DFT results

At the SevenNet-0 (machine-learned potential) level, AlW3Mo2 (Cm, #8) shows a heat of formation of -0.1 eV atom⁻¹.